Relaxed structures from a DFT study of Al on Se's site in free-standing monolayer InSe

They can include metastable forms and reference structures, such as a clean host or a free molecule. Learned potentials proposed many of the starting structures, and made any amorphous part.

A slab (AlIn72Se71, net moment 1 μB), relaxed in HSE06:
144
Lattice="24.2335 0 0 -12.1167 20.9868 0 0 0 21" pbc="T T F"
Se 4.124 2.308 7.702
Se 2.04 5.917 7.704
Se 8.138 2.322 7.775
Se 12.138 2.326 7.799
Se 16.15 2.324 7.817
Se 20.168 2.296 7.812
Se 6.068 5.835 7.816
Se 10.118 5.835 7.785
Se 14.153 5.831 7.804
Se -2.006 5.874 7.788
Se -4.038 9.34 7.819
Se 8.093 9.342 7.784
Se 12.132 9.334 7.796
Se 16.167 9.329 7.81
Se 4.059 9.385 7.775
Se -6.051 12.827 7.816
Se -2.016 12.826 7.817
Se 2.017 12.835 7.81
Se 6.062 12.844 7.796
Se 10.107 12.836 7.8
Se 14.145 12.831 7.808
Se -8.063 16.312 7.813
Se -4.036 16.325 7.816
Se 0.001 16.324 7.817
Se 4.037 16.329 7.819
Se 8.063 16.317 7.811
Se -10.05 19.803 7.771
Se -2.012 19.815 7.81
Se 2.025 19.818 7.82
Se 10.048 19.808 7.797
Se 18.2 5.82 7.86
Se 0.003 9.31 7.867
Se 12.12 16.344 7.852
Se -6.072 19.833 7.862
Se 6.078 19.833 7.888
Se 0.069 2.358 9.003
In 6.114 3.465 9.02
In 10.127 3.506 9.048
In 8.101 7.008 9.037
In 12.129 7.002 9.048
In 4.04 7.061 9.02
In 6.081 10.514 9.046
In 10.11 10.499 9.047
In 8.095 0.007 9.067
In 12.119 0 9.066
In 16.143 0.002 9.093
In 20.22 0.007 9.147
In 4.017 0.055 9.084
In 14.136 3.503 9.064
In 18.157 3.473 9.088
In -4.014 7.026 9.088
In 0.043 6.953 9.094
In 16.16 7.001 9.07
In -6.057 10.501 9.074
In -2.019 10.502 9.084
In 2.036 10.507 9.068
In 14.145 10.497 9.059
In -8.07 13.986 9.072
In -4.033 13.995 9.073
In 0.001 13.994 9.072
In 4.04 13.993 9.065
In 8.082 13.986 9.06
In 12.124 13.989 9.066
In -10.057 17.492 9.077
In -6.052 17.485 9.079
In -2.018 17.489 9.072
In 2.016 17.488 9.075
In 6.053 17.475 9.09
In 10.064 17.481 9.078
In 21.911 3.687 9.225
In 12.129 20.59 9.23
In 2.561 3.81 9.254
Al 0.023 2.342 11.49
In 6.101 3.488 11.828
In 10.115 3.506 11.845
In 4.055 7.045 11.829
In 8.103 7.01 11.832
In 12.123 7.003 11.848
In 6.076 10.508 11.844
In 10.108 10.495 11.846
In 3.992 0.049 11.905
In 8.084 0.016 11.864
In 12.105 0 11.867
In 16.122 -0.001 11.889
In 14.115 3.504 11.861
In 18.114 3.482 11.894
In 0.022 6.94 11.914
In -4.026 7.015 11.895
In 16.149 7.006 11.867
In -6.059 10.502 11.873
In -2.024 10.5 11.879
In 2.038 10.496 11.866
In 14.141 10.496 11.858
In -8.073 13.988 11.87
In -4.035 13.996 11.874
In -0.002 13.99 11.871
In 4.034 13.983 11.866
In 8.072 13.969 11.857
In 12.122 13.979 11.862
In 10.052 17.442 11.884
In -10.078 17.495 11.885
In -6.06 17.485 11.874
In -2.024 17.49 11.87
In 2.008 17.483 11.874
In 6.042 17.46 11.887
In 8.074 20.981 11.963
In 2.229 3.634 12.072
In 21.941 3.557 12.075
In 12.019 20.729 12.073
Se 8.123 2.344 13.114
Se 12.112 2.333 13.118
Se 16.096 2.328 13.149
Se 6.074 5.84 13.05
Se 10.108 5.838 13.1
Se 14.132 5.835 13.116
Se 18.17 5.833 13.113
Se 0.006 9.321 13.096
Se 8.091 9.333 13.099
Se 12.122 9.33 13.106
Se 16.154 9.333 13.123
Se -4.048 9.35 13.142
Se 4.074 9.366 13.116
Se -6.055 12.829 13.127
Se -2.019 12.83 13.132
Se 2.015 12.825 13.123
Se 6.058 12.822 13.117
Se 10.1 12.819 13.112
Se 14.14 12.822 13.121
Se -8.066 16.307 13.136
Se -4.038 16.325 13.13
Se -0.009 16.32 13.127
Se 4.017 16.307 13.133
Se 8.045 16.272 13.144
Se 12.116 16.317 13.104
Se -6.069 19.833 13.089
Se -2.026 19.82 13.123
Se 1.994 19.811 13.134
Se 6.017 19.796 13.133
Se 4.196 2.331 13.24
Se 2.101 5.982 13.248
Se -10.052 19.77 13.244
Se 20.021 2.289 13.298
Se -2.038 5.901 13.253
Se 9.97 19.682 13.298

A slab (AlIn72Se71, charge +1, net moment 2 μB), relaxed in HSE06:
144
Lattice="24.2335 0 0 -12.1167 20.9868 0 0 0 21" pbc="T T F"
Se 4.117 2.296 7.767
Se 8.112 2.326 7.824
Se 12.118 2.329 7.831
Se 16.123 2.326 7.824
Se 20.118 2.296 7.767
Se 10.102 5.832 7.828
Se 14.133 5.832 7.828
Se -2.024 5.917 7.768
Se 2.026 5.917 7.768
Se 8.08 9.333 7.827
Se 12.118 9.33 7.827
Se 16.155 9.333 7.827
Se -4.047 9.363 7.823
Se 4.049 9.363 7.823
Se -6.053 12.831 7.831
Se -2.016 12.834 7.838
Se 2.017 12.834 7.837
Se 6.054 12.831 7.831
Se 10.096 12.825 7.828
Se 14.139 12.825 7.828
Se -8.053 16.302 7.823
Se -4.031 16.325 7.838
Se 0.001 16.326 7.839
Se 4.033 16.325 7.838
Se 8.055 16.302 7.822
Se -10.025 19.776 7.772
Se -2.015 19.818 7.838
Se 2.016 19.818 7.838
Se 10.027 19.776 7.772
Se 6.058 5.831 7.855
Se 18.177 5.831 7.855
Se 0.001 9.328 7.873
Se 12.118 16.326 7.853
Se -6.058 19.824 7.873
Se 6.06 19.824 7.872
Se 0.001 2.335 8.777
In 4.042 0.003 9.113
In 8.1 0.002 9.1
In 12.118 0.001 9.095
In 16.135 0.002 9.099
In 20.193 0.003 9.112
In 6.116 3.486 9.083
In 10.117 3.507 9.091
In 14.119 3.507 9.091
In 18.119 3.486 9.083
In 2.388 3.712 9.118
In 21.848 3.711 9.117
In 0.001 6.997 9.111
In 8.096 7.008 9.086
In 12.118 7.003 9.085
In 16.139 7.008 9.086
In -4.055 7.055 9.082
In 4.057 7.055 9.082
In -2.029 10.514 9.099
In 2.031 10.514 9.099
In 6.074 10.509 9.09
In 10.102 10.493 9.085
In 14.133 10.493 9.085
In 18.161 10.508 9.09
In -4.036 13.994 9.095
In 0.001 13.999 9.098
In 4.038 13.994 9.094
In 8.075 13.976 9.09
In 12.118 13.974 9.086
In 16.16 13.976 9.09
In -10.057 17.447 9.083
In 10.058 17.447 9.083
In -6.047 17.474 9.099
In -2.014 17.489 9.098
In 2.016 17.489 9.098
In 6.049 17.474 9.099
In 12.118 20.57 9.117
Al 0.001 2.332 11.25
In 4.027 0.011 11.923
In 8.097 0.005 11.897
In 12.118 0.001 11.896
In 16.138 0.005 11.897
In 20.208 0.011 11.923
In 6.109 3.496 11.891
In 10.115 3.507 11.89
In 14.12 3.507 11.89
In 18.126 3.496 11.891
In -4.06 7.045 11.89
In 0.001 6.98 11.922
In 4.062 7.045 11.89
In 8.1 7.01 11.884
In 12.118 7.003 11.886
In 16.136 7.01 11.884
In -2.03 10.51 11.897
In 2.032 10.51 11.897
In 6.073 10.507 11.89
In 10.102 10.493 11.886
In 14.133 10.493 11.886
In 18.162 10.507 11.89
In -4.036 13.994 11.896
In 0.001 13.998 11.897
In 4.038 13.994 11.896
In 8.075 13.976 11.889
In 12.118 13.97 11.884
In 16.16 13.976 11.889
In -10.067 17.446 11.891
In 10.069 17.446 11.891
In -6.051 17.474 11.897
In -2.015 17.489 11.898
In 2.017 17.489 11.897
In 6.053 17.474 11.896
In 2.27 3.644 11.97
In 21.965 3.644 11.97
In 12.118 20.697 11.969
Se 6.066 5.836 13.121
Se 10.103 5.835 13.146
Se 14.132 5.835 13.146
Se 18.169 5.836 13.12
Se 0.001 9.329 13.129
Se 8.084 9.332 13.146
Se 12.118 9.33 13.143
Se 16.152 9.332 13.146
Se 10.098 12.822 13.145
Se 14.137 12.822 13.145
Se 12.118 16.317 13.123
Se -6.057 19.823 13.13
Se 6.058 19.823 13.13
Se 4.125 2.324 13.233
Se 8.108 2.334 13.158
Se 12.118 2.333 13.152
Se 16.127 2.334 13.158
Se 20.111 2.323 13.233
Se -2.052 5.911 13.231
Se 2.054 5.911 13.231
Se -4.053 9.356 13.158
Se 4.054 9.356 13.158
Se -6.056 12.828 13.151
Se -2.017 12.832 13.155
Se 2.019 12.832 13.155
Se 6.058 12.828 13.151
Se -8.061 16.299 13.159
Se -4.033 16.324 13.154
Se 0.001 16.325 13.155
Se 4.035 16.324 13.154
Se 8.062 16.299 13.159
Se -10.043 19.753 13.23
Se -2.015 19.82 13.155
Se 2.017 19.82 13.155
Se 10.045 19.753 13.229

A slab (AlIn72Se71, charge -1), relaxed in HSE06:
144
Lattice="24.2335 0 0 -12.1167 20.9868 0 0 0 21" pbc="T T F"
Se 4.061 2.305 7.734
Se 8.098 2.321 7.748
Se 12.118 2.323 7.741
Se 16.138 2.321 7.747
Se 20.175 2.305 7.732
Se 10.096 5.827 7.733
Se 14.14 5.827 7.733
Se -2.006 5.86 7.732
Se 2.009 5.859 7.732
Se -4.039 9.348 7.747
Se 4.042 9.348 7.747
Se 8.077 9.325 7.733
Se 12.118 9.327 7.726
Se 16.16 9.326 7.733
Se -6.05 12.829 7.74
Se 6.053 12.829 7.74
Se 10.099 12.828 7.733
Se 14.138 12.828 7.733
Se -8.058 16.311 7.748
Se 8.061 16.311 7.747
Se -10.063 19.815 7.733
Se 10.066 19.816 7.733
Se 6.039 5.817 7.797
Se 18.197 5.817 7.795
Se 0.002 9.289 7.84
Se -2.014 12.824 7.76
Se 2.016 12.824 7.76
Se -4.036 16.327 7.761
Se 0.001 16.323 7.761
Se 4.039 16.327 7.76
Se 12.118 16.346 7.797
Se -6.09 19.84 7.842
Se -2.022 19.817 7.761
Se 2.024 19.817 7.76
Se 6.092 19.839 7.84
In 8.083 0.004 9.031
In 16.153 0.003 9.029
In 6.063 3.451 9.012
In 10.105 3.497 8.996
In 14.131 3.497 8.996
In 18.174 3.451 9.011
In -3.999 7.02 9.01
In 4.002 7.021 9.011
In 8.077 6.994 8.995
In 12.118 6.994 8.981
In 16.159 6.994 8.994
In -6.06 10.499 8.995
In -2.024 10.494 9.029
In 2.027 10.494 9.029
In 6.063 10.499 8.995
In 10.098 10.493 8.981
In 14.138 10.493 8.981
In -8.073 13.985 8.996
In -4.035 13.992 9.008
In 0.001 13.991 9.016
In 4.038 13.992 9.008
In 8.076 13.985 8.995
In 12.118 13.993 8.995
In -10.054 17.509 9.012
In -6.059 17.483 9.03
In -2.018 17.488 9.016
In 2.021 17.488 9.016
In 6.061 17.482 9.029
In 10.057 17.509 9.011
In 0.001 20.984 9.008
In 3.976 0.036 9.085
In 20.259 0.036 9.083
In 0.002 6.922 9.082
Se 0.003 2.331 9.222
In 2.448 3.744 9.339
In 21.79 3.743 9.337
In 12.118 20.493 9.339
Al 0.002 2.331 11.726
In 8.094 0.009 11.826
In 16.142 0.008 11.825
In 6.09 3.473 11.818
In 10.116 3.499 11.792
In 14.121 3.499 11.792
In 18.146 3.473 11.817
In -4.032 7.033 11.817
In 4.035 7.034 11.817
In 8.09 7.001 11.789
In 12.118 6.997 11.78
In 16.147 7.001 11.789
In -6.067 10.506 11.792
In -2.033 10.502 11.825
In 2.037 10.501 11.825
In 6.07 10.506 11.791
In 10.101 10.492 11.78
In 14.136 10.492 11.78
In -8.069 13.975 11.792
In -4.036 13.992 11.809
In 0.001 13.992 11.814
In 4.039 13.991 11.808
In 8.072 13.975 11.791
In 12.118 13.978 11.789
In -10.06 17.474 11.818
In -6.057 17.47 11.826
In -2.016 17.487 11.815
In 2.019 17.487 11.814
In 6.06 17.47 11.825
In 10.062 17.474 11.817
In 0.001 20.984 11.809
In 3.99 0.028 11.912
In 20.246 0.028 11.91
In 0.001 6.938 11.91
In 2.22 3.612 12.183
In 22.017 3.611 12.182
In 12.118 20.757 12.183
Se 6.073 5.837 13.029
Se 10.109 5.835 13.043
Se 14.128 5.835 13.043
Se 18.163 5.837 13.028
Se 8.089 9.333 13.043
Se 12.118 9.327 13.034
Se 16.147 9.332 13.043
Se 10.099 12.813 13.043
Se 14.138 12.813 13.043
Se 12.118 16.307 13.029
Se 8.141 2.336 13.078
Se 12.118 2.332 13.057
Se 16.096 2.336 13.077
Se 0.001 9.35 13.054
Se -4.072 9.377 13.077
Se 4.076 9.378 13.077
Se -6.057 12.824 13.057
Se -2.018 12.839 13.072
Se 2.021 12.839 13.072
Se 6.06 12.824 13.056
Se -8.05 16.266 13.078
Se -4.025 16.315 13.072
Se 0.002 16.322 13.068
Se 4.028 16.315 13.072
Se 8.053 16.266 13.077
Se -6.037 19.809 13.056
Se -2.006 19.813 13.073
Se 2.009 19.813 13.072
Se 6.04 19.809 13.054
Se 4.245 2.298 13.274
Se 19.991 2.298 13.272
Se -2.091 6.023 13.272
Se 2.094 6.024 13.272
Se -9.964 19.659 13.274
Se 9.966 19.659 13.272

A slab (AlIn72Se71, charge +2, net moment 1 μB), relaxed in rev-vdW-DF2:
144
Lattice="24.2958 0 0 -12.1479 21.0408 0 0 0 21" pbc="T T F"
Se 4.181 2.296 7.7
Se 2.045 5.978 7.73
Se -10.022 19.785 7.714
Se 8.165 2.331 7.814
Se 10.145 5.846 7.841
Se 6.095 5.857 7.838
Se 4.067 9.412 7.819
Se 8.111 9.361 7.836
Se 10.124 12.849 7.839
Se 14.184 12.844 7.845
Se 6.069 12.865 7.839
Se -8.061 16.318 7.821
Se 8.059 16.327 7.825
Se 12.149 16.347 7.845
Se -4.035 16.358 7.844
Se 10.023 19.796 7.75
Se -6.052 19.861 7.843
Se -2.008 19.865 7.844
Se 12.17 2.335 7.856
Se 16.19 2.332 7.866
Se 20.187 2.29 7.871
Se 14.184 5.842 7.865
Se 18.228 5.843 7.886
Se -2.012 5.926 7.862
Se 12.16 9.348 7.85
Se 16.207 9.347 7.865
Se -4.047 9.363 7.866
Se 0.001 9.368 7.877
Se -6.06 12.845 7.858
Se -2.021 12.862 7.859
Se 2.02 12.874 7.85
Se 0.001 16.366 7.855
Se 4.036 16.365 7.852
Se 2.026 19.87 7.86
Se 6.064 19.867 7.883
Se 0.107 2.287 8.581
In 22.086 3.621 9.03
In 8.129 0 9.128
In 6.169 3.501 9.092
In 10.159 3.518 9.143
In 2.491 3.763 9.062
In 8.135 7.031 9.127
In 12.156 7.019 9.15
In 4.101 7.1 9.096
In 6.103 10.541 9.136
In 10.136 10.516 9.139
In 2.044 10.554 9.145
In 4.05 14.029 9.146
In 8.097 13.996 9.139
In 12.153 13.992 9.133
In 16.207 13.995 9.147
In 10.078 17.45 9.106
In -10.071 17.46 9.101
In -6.057 17.512 9.13
In -2.02 17.533 9.147
In 6.056 17.504 9.15
In 12.164 20.537 9.065
In -8.078 21.037 9.086
In 12.149 -0.002 9.152
In 14.164 3.513 9.163
In 18.151 3.521 9.178
In 16.18 7.026 9.166
In 0.058 7.057 9.165
In 20.202 7.07 9.178
In -2.029 10.547 9.164
In 14.173 10.515 9.151
In 18.214 10.527 9.164
In -4.045 14.03 9.152
In -0.001 14.038 9.154
In 2.017 17.532 9.155
In 4.025 21.035 9.167
In 8.088 20.976 9.178
Al 0.012 2.334 11.036
In 4.017 0.023 11.899
In 8.1 0.009 11.934
In 6.106 3.517 11.909
In 2.22 3.72 11.926
In 8.129 7.031 11.934
In 4.099 7.084 11.913
In 6.096 10.537 11.944
In 10.132 10.517 11.949
In 8.096 14 11.947
In 12.15 13.996 11.94
In -6.08 17.531 11.935
In 10.087 17.453 11.924
In 14.179 17.506 11.919
In 12.05 20.768 11.934
In 12.133 -0.001 11.96
In 10.129 3.517 11.951
In 14.152 3.514 11.973
In 18.147 3.524 11.99
In 22.002 3.649 11.972
In 0.028 7.046 11.972
In 12.148 7.019 11.959
In 16.173 7.03 11.976
In 20.2 7.064 11.99
In 2.041 10.548 11.953
In 14.17 10.52 11.961
In 18.209 10.534 11.974
In -2.033 10.551 11.969
In -4.054 14.041 11.961
In -0.005 14.039 11.962
In 4.046 14.028 11.955
In 16.193 14.021 11.955
In -2.033 17.539 11.955
In 2.011 17.532 11.963
In 6.056 17.506 11.958
In 4.016 21.034 11.972
In 8.075 20.999 11.984
Se 8.09 2.344 13.232
Se 4.044 2.353 13.226
Se 6.076 5.849 13.193
Se 10.123 5.848 13.247
Se 0.004 9.368 13.243
Se 4.065 9.378 13.244
Se 8.104 9.353 13.24
Se 6.071 12.859 13.248
Se 10.125 12.855 13.243
Se -8.106 16.374 13.237
Se -4.065 16.382 13.247
Se 12.146 16.362 13.204
Se -10.141 19.881 13.228
Se -6.118 19.899 13.187
Se -2.048 19.879 13.246
Se 12.135 2.337 13.256
Se 16.175 2.328 13.283
Se 20.214 2.311 13.297
Se 14.167 5.846 13.266
Se -2.011 5.871 13.289
Se 2.07 5.932 13.29
Se 18.215 5.85 13.276
Se -4.048 9.372 13.281
Se 12.149 9.352 13.252
Se 16.195 9.358 13.267
Se -6.076 12.87 13.257
Se -2.03 12.874 13.261
Se 2.021 12.867 13.253
Se 14.172 12.859 13.251
Se 8.081 16.338 13.25
Se -0.014 16.372 13.255
Se 4.037 16.362 13.255
Se 10.065 19.789 13.3
Se 2.005 19.869 13.262
Se 6.054 19.858 13.252

A slab (AlIn128Se127, charge +2, net moment 1 μB), relaxed in r2SCAN+rVV10:
256
Lattice="32.0571 0 0 -16.0285 27.7622 0 0 0 21" pbc="T T F"
Se 4.133 2.276 7.73
Se -13.93 26.519 7.736
Se 8.083 2.308 7.844
Se 2.023 5.919 7.766
Se -11.984 23.082 7.846
Se 13.92 26.525 7.774
Se 12.052 2.313 7.889
Se 16.041 2.313 7.906
Se 20.034 2.312 7.916
Se 24.024 2.308 7.912
Se 27.988 2.269 7.904
Se 6.029 5.8 7.875
Se 10.042 5.79 7.876
Se 14.041 5.785 7.901
Se 18.041 5.783 7.914
Se 22.041 5.783 7.921
Se 26.047 5.784 7.93
Se -1.996 5.862 7.901
Se -4.012 9.274 7.912
Se 0 9.279 7.914
Se 4.029 9.327 7.858
Se 8.029 9.272 7.876
Se 12.036 9.258 7.893
Se 16.04 9.252 7.906
Se 20.042 9.251 7.916
Se 24.045 9.255 7.921
Se -6.009 12.728 7.916
Se -2.005 12.737 7.906
Se 10.025 12.731 7.892
Se 14.033 12.721 7.898
Se 18.04 12.717 7.907
Se 22.045 12.719 7.914
Se 2.001 12.751 7.893
Se 6.019 12.753 7.886
Se -8.007 16.186 7.906
Se -4.006 16.197 7.908
Se -0.004 16.205 7.904
Se 4.003 16.206 7.898
Se 8.01 16.198 7.89
Se 12.021 16.187 7.892
Se 16.033 16.182 7.894
Se 20.044 16.182 7.901
Se -10.002 19.641 7.89
Se 9.998 19.645 7.887
Se 14.018 19.645 7.878
Se 18.039 19.643 7.878
Se -6.004 19.659 7.899
Se -2.003 19.666 7.903
Se 1.998 19.669 7.902
Se 5.999 19.664 7.898
Se -7.995 23.122 7.874
Se -3.998 23.13 7.894
Se 0 23.135 7.903
Se 3.997 23.134 7.904
Se 7.991 23.125 7.894
Se 11.971 23.084 7.861
Se 16.025 23.112 7.876
Se -9.995 26.593 7.869
Se -5.989 26.596 7.874
Se -1.994 26.603 7.899
Se 2.003 26.604 7.908
Se 5.999 26.601 7.907
Se 9.997 26.594 7.915
Se 0.099 2.262 8.538
In 8.053 -0.002 9.138
In 6.11 3.465 9.108
In 29.868 3.58 9.055
In 2.452 3.719 9.061
In 4.061 7.038 9.117
In 8.058 6.966 9.147
In 16.029 20.773 9.148
In -13.972 24.211 9.111
In 13.971 24.198 9.12
In -9.996 24.262 9.139
In 16.039 27.266 9.061
In -12.001 27.754 9.092
In 12.036 -0.001 9.167
In 16.029 0.001 9.185
In 10.066 3.482 9.158
In 14.044 3.475 9.181
In 18.028 3.473 9.194
In 22.012 3.475 9.199
In 25.969 3.483 9.202
In 12.043 6.95 9.17
In 16.036 6.945 9.187
In 20.028 6.946 9.197
In 0.053 6.991 9.18
In 24.017 6.956 9.201
In 28.002 7.002 9.202
In -2.011 10.448 9.19
In 10.039 10.422 9.166
In 14.037 10.413 9.179
In 18.034 10.411 9.19
In 22.031 10.416 9.197
In 26.029 10.433 9.199
In 2.026 10.457 9.168
In 6.049 10.453 9.159
In -8.018 13.884 9.194
In -4.01 13.896 9.191
In -0.001 13.904 9.183
In 4.016 13.901 9.173
In 8.029 13.894 9.172
In 12.031 13.877 9.173
In 16.034 13.871 9.179
In 20.036 13.874 9.188
In 10.015 17.334 9.172
In 14.027 17.329 9.167
In 18.036 17.33 9.171
In 22.045 17.334 9.181
In -6.01 17.352 9.185
In -2.005 17.36 9.186
In 2.001 17.361 9.181
In 6.011 17.352 9.176
In -8.006 20.811 9.168
In -4.004 20.821 9.178
In -0.003 20.824 9.183
In 3.999 20.82 9.182
In 8.002 20.805 9.174
In 12.005 20.77 9.16
In 20.05 20.777 9.159
In -5.997 24.285 9.162
In -2.001 24.291 9.178
In 1.995 24.29 9.186
In 5.991 24.282 9.183
In 9.989 24.251 9.169
In 12.003 27.694 9.184
In 3.993 27.759 9.191
In 7.979 27.752 9.191
Al 0.01 2.309 10.976
In 3.975 0.021 11.882
In 8.022 0.007 11.922
In 6.042 3.476 11.902
In 10.033 3.48 11.944
In 2.199 3.687 11.891
In 4.057 7.017 11.912
In 8.05 6.961 11.931
In 6.043 10.444 11.946
In 12.009 20.779 11.947
In 16.029 20.782 11.933
In 20.035 20.806 11.946
In 13.984 24.209 11.915
In -10.019 24.283 11.922
In -6.013 24.294 11.948
In 18.042 24.265 11.906
In 15.934 27.487 11.895
In 12.018 0.001 11.954
In 16.02 0.001 11.971
In 14.028 3.473 11.967
In 18.022 3.472 11.98
In 22.014 3.474 11.986
In 25.978 3.484 11.991
In 29.807 3.607 11.97
In 12.034 6.947 11.957
In 16.03 6.944 11.974
In 20.025 6.946 11.984
In 0.03 6.978 11.964
In 24.016 6.957 11.989
In 28.007 6.991 11.991
In -6.025 10.431 11.986
In -2.009 10.446 11.972
In 2.024 10.447 11.953
In 10.035 10.419 11.953
In 14.032 10.412 11.966
In 18.031 10.412 11.977
In 22.03 10.419 11.984
In -8.02 13.89 11.98
In -4.01 13.898 11.977
In 0.001 13.901 11.969
In 4.015 13.897 11.96
In 8.027 13.891 11.958
In 12.029 13.877 11.96
In 16.032 13.875 11.966
In 20.034 13.88 11.974
In -10.018 17.349 11.967
In 10.017 17.337 11.958
In 14.027 17.334 11.954
In 18.034 17.338 11.958
In -6.015 17.36 11.971
In -2.007 17.363 11.971
In 2.002 17.36 11.967
In 6.011 17.351 11.962
In -8.016 20.826 11.954
In -4.011 20.827 11.964
In -0.006 20.826 11.969
In 3.999 20.82 11.968
In 8.005 20.807 11.96
In -2.01 24.294 11.964
In 1.992 24.29 11.972
In 5.993 24.282 11.97
In 9.995 24.256 11.955
In 12 27.717 11.967
In 3.99 27.757 11.977
In 7.98 27.75 11.974
Se 3.987 2.327 13.192
Se 8.004 2.318 13.206
Se 12.012 2.314 13.232
Se 6.011 5.785 13.169
Se 10.018 5.786 13.226
Se 14.023 5.784 13.244
Se 0.009 9.269 13.226
Se 4.028 9.285 13.226
Se 8.02 9.256 13.224
Se 12.024 9.254 13.237
Se 2.007 12.737 13.241
Se 6.018 12.737 13.235
Se 10.022 12.725 13.235
Se 14.028 12.724 13.243
Se -0.002 16.204 13.248
Se 4.007 16.2 13.241
Se 8.014 16.195 13.241
Se 12.023 16.192 13.236
Se 16.03 16.194 13.237
Se 20.035 16.198 13.245
Se -10.023 19.674 13.233
Se -6.02 19.677 13.241
Se -2.011 19.673 13.247
Se 1.998 19.669 13.247
Se 6.006 19.663 13.242
Se 10.011 19.653 13.236
Se 14.026 19.66 13.225
Se 18.031 19.665 13.227
Se -12.03 23.145 13.207
Se -4.021 23.144 13.237
Se -0.011 23.138 13.247
Se 3.998 23.133 13.248
Se 8.005 23.126 13.242
Se 12.004 23.103 13.228
Se 16.028 23.135 13.173
Se -8.031 23.152 13.221
Se -14.048 26.622 13.192
Se -10.065 26.633 13.154
Se -6.033 26.613 13.22
Se -2.018 26.609 13.24
Se 10.007 26.589 13.229
Se 16.022 2.312 13.252
Se 20.029 2.308 13.259
Se 24.03 2.299 13.27
Se 28.034 2.282 13.27
Se -1.982 5.807 13.267
Se 18.03 5.783 13.258
Se 22.037 5.782 13.265
Se 26.047 5.784 13.264
Se 2.045 5.861 13.26
Se -3.999 9.271 13.268
Se 16.029 9.254 13.251
Se 20.036 9.255 13.26
Se 24.044 9.258 13.265
Se -6.008 12.733 13.259
Se -2 12.738 13.254
Se 18.033 12.725 13.251
Se 22.04 12.728 13.258
Se -8.016 16.202 13.252
Se -4.01 16.205 13.251
Se 13.977 26.531 13.263
Se 1.993 26.604 13.252
Se 6 26.597 13.255

A slab (AlIn72Se71, charge +1, net moment 2 μB), relaxed in r2SCAN+rVV10:
144
Lattice="24.0428 0 0 -12.0214 20.8217 0 0 0 21" pbc="T T F"
Se 4.078 2.273 7.752
Se 8.048 2.303 7.801
Se 12.021 2.307 7.812
Se 15.995 2.303 7.8
Se 19.965 2.273 7.751
Se 6.005 5.78 7.842
Se 10.02 5.782 7.807
Se 14.023 5.782 7.807
Se 18.038 5.78 7.841
Se -2.004 5.864 7.751
Se 2.004 5.864 7.752
Se -4.015 9.287 7.801
Se 4.015 9.287 7.801
Se 8.015 9.256 7.807
Se 12.021 9.253 7.807
Se 16.028 9.256 7.807
Se -6.006 12.727 7.813
Se -2 12.73 7.817
Se 2 12.73 7.817
Se 6.006 12.727 7.812
Se 10.016 12.722 7.807
Se 14.027 12.722 7.807
Se -7.989 16.17 7.801
Se -4 16.194 7.817
Se 0 16.194 7.82
Se 4 16.194 7.817
Se 7.989 16.17 7.801
Se 12.021 16.2 7.842
Se -9.948 19.623 7.752
Se 9.948 19.623 7.751
Se -2 19.658 7.817
Se 2 19.658 7.816
Se 0 9.249 7.86
Se -6.014 19.666 7.859
Se 6.014 19.666 7.859
Se 0 2.313 8.757
In 4.003 0.002 9.119
In 8.037 0 9.102
In 16.006 0 9.101
In 20.04 0.002 9.118
In 6.067 3.449 9.085
In 17.976 3.449 9.084
In 10.034 3.475 9.092
In 14.008 3.475 9.091
In 2.38 3.687 9.136
In 21.663 3.687 9.136
In 0 6.935 9.119
In 8.031 6.949 9.088
In 12.021 6.943 9.085
In 16.012 6.949 9.087
In -4.017 6.999 9.084
In 4.017 6.999 9.085
In -2.015 10.429 9.102
In 2.015 10.429 9.102
In 6.024 10.422 9.092
In 10.021 10.409 9.085
In 14.022 10.409 9.085
In 18.019 10.422 9.092
In -4.004 13.882 9.096
In 0 13.885 9.099
In 4.004 13.882 9.096
In 8.011 13.863 9.092
In 12.021 13.861 9.088
In 16.032 13.863 9.092
In -9.972 17.312 9.085
In -6 17.331 9.102
In -1.999 17.348 9.099
In 1.999 17.348 9.099
In 6 17.331 9.101
In 9.972 17.313 9.084
In 12.021 20.387 9.136
In 0 20.818 9.095
Al 0 2.313 11.222
In 3.991 0.009 11.914
In 8.034 0.003 11.885
In 16.009 0.003 11.884
In 20.052 0.009 11.914
In 6.059 3.46 11.879
In 10.033 3.476 11.877
In 14.01 3.476 11.877
In 17.984 3.46 11.878
In 0 6.921 11.914
In 12.022 6.944 11.872
In -4.023 6.986 11.879
In 4.023 6.986 11.879
In 8.035 6.952 11.871
In 16.008 6.952 11.871
In -2.016 10.426 11.885
In 2.016 10.426 11.885
In 6.024 10.42 11.877
In 10.021 10.408 11.872
In 14.022 10.408 11.872
In 18.019 10.42 11.877
In -4.005 13.882 11.883
In 0 13.884 11.885
In 4.005 13.882 11.883
In 8.012 13.864 11.877
In 12.021 13.857 11.871
In 16.031 13.864 11.877
In -9.986 17.313 11.879
In -6.004 17.332 11.885
In -2 17.349 11.885
In 2 17.349 11.884
In 6.004 17.332 11.884
In 9.986 17.313 11.878
In 0 20.818 11.882
In 2.244 3.609 11.973
In 21.799 3.609 11.973
In 12.022 20.543 11.973
Se 6.015 5.785 13.125
Se 18.028 5.785 13.125
Se 0 9.255 13.137
Se 12.021 16.189 13.125
Se -6.009 19.663 13.137
Se 6.009 19.663 13.137
Se 4.092 2.3 13.249
Se 8.044 2.312 13.17
Se 12.022 2.311 13.158
Se 15.999 2.312 13.169
Se 19.951 2.3 13.248
Se 10.023 5.786 13.155
Se 14.021 5.786 13.154
Se -2.034 5.863 13.249
Se 2.035 5.863 13.249
Se -4.021 9.28 13.17
Se 4.021 9.28 13.17
Se 8.019 9.256 13.155
Se 12.022 9.253 13.15
Se 16.024 9.256 13.155
Se -6.009 12.724 13.159
Se -2.002 12.73 13.165
Se 2.002 12.73 13.165
Se 6.009 12.725 13.158
Se 10.018 12.718 13.155
Se 14.025 12.718 13.155
Se -7.998 16.169 13.17
Se -4.001 16.192 13.165
Se 0 16.194 13.163
Se 4.002 16.192 13.164
Se 7.998 16.169 13.17
Se -9.964 19.598 13.249
Se 9.964 19.598 13.248
Se -1.999 19.66 13.165
Se 1.999 19.66 13.164
